First-principles data

When tetragonal AlZnMgCuTe4 (#82) is calculated with r2SCAN+D4, the hole conductivity effective mass (directional harmonic mean) is 0.410 m0 and the highest Gamma-point phonon wavenumber of the calculated cell is 305.1 cm⁻¹.

When hexagonal LaBa (#187) (in the unit cell of BaSr) is calculated with BLYP, the (ρλ)_c is 17.02 10⁻¹⁶ Ω m².

We ran PET-OMat-S (machine-learned potential) on monoclinic Sr4AsSbBr2 (#10) and found that its isotropic shear modulus μ (Hill approximation) is 13.67 GPa, its Young's modulus (Voigt–Reuss–Hill average) is 34.48 GPa, its Poisson's ratio (Voigt–Reuss–Hill average) is 0.261, its longitudinal sound velocity vl (polycrystalline) is 3.219 km/s, its S-wave velocity of the polycrystalline material is 1.831 km/s and its elastic-constant Debye temperature TD is 183.6 K.

We ran PET-OMat-S (machine-learned potential) on cubic K3SH (#221) and found that its cell volume per atom is 26.5 Å^3/atom.

When TaNbAsP (Pmm2) (-2% biaxial strain in the (001) plane) is calculated with HSE06, the cell volume per atom is 16.1 Å^3/atom.

We ran HISS on tetragonal Si5C3Ge2 (#119) ((001) plane strained biaxially by +1.6%, remaining dimensions unchanged) (remark: doubtful) and found that its E_strain is 8.359 meV per atom.

We ran PBEsol on tetragonal Al2CuCo (#123) and found that its E_form is -0.40 eV atom⁻¹.

We ran PBEsol on LaPt4Ag (F-43m) and found that its calculated E_gap is 0.00 eV.

We ran PBEsol on monoclinic BaAsPN4 (#9) and found that its E_form is -0.49 eV atom⁻¹.

When monoclinic Zr2Hf2GeSi (#5) is calculated with r²SCAN, the average distance d_avg from Hf to the 15 nearest atoms is 3.209 angstrom and the average distance d_avg from Zr to the 15 nearest atoms is 3.210 angstrom.

When Ni2CuAl3 (Cmmm) (at 20 GPa) is calculated with HISS, the electronic density of states near the Fermi level (within about 0.2 eV) is 0.179 states/eV per atom.

We ran SevenNet-0 (machine-learned potential) on cubic HgMg3O4 (#215) and found that its cell volume per atom is 13.8 Å^3/atom.

We ran PBEsol+SOC on hexagonal V4C2AsSe (#187) (in the unit cell of Ti4C2AsSe) and found that its calculated E_gap is 0.00 eV.

We ran HSE06 on sphalerite (zinc sulfide) ((110) in-plane biaxial strain of -1%) and found that its calculated E_gap is 3.40 eV. When unstrained ZnS (sphalerite, F-43m) is measured, the band gap is 3.6 eV (at Γ).

We ran HSE06+D3 on orthorhombic nitrogen (N) (#63) and found that its b lattice parameter is 6.166 angstrom, its c-axis length is 5.900 angstrom, its mass density is 1.092 g/cm3, its nearest-neighbor distance averaged over all atoms is 1.102 angstrom, its minimum first-shell coordination distance d_min of N is 1.102 angstrom and its longest center-to-vertex distance in the N coordination polyhedron is 1.102 angstrom. In the lab, N2 (cubic, Pa-3) shows a density of 1.03 g/cm³ (20 K).

When monoclinic Ca4BaO5 (#12) is calculated with PBEsol, the cell volume per atom is 15.0 Å^3/atom.